Simulation summary

LaZnSbSe [#129]; SevenNet-l3i5 (machine-learned potential) (remark: doubtful: it relaxed to a cell whose proportions differ from the given one's by over 8%); V/N 25.8 Å³ per atom
InGaP2 [P3m1], at 6 GPa; PET-MAD-S 1.6 (machine-learned potential); V/N 21.4 Å³ per atom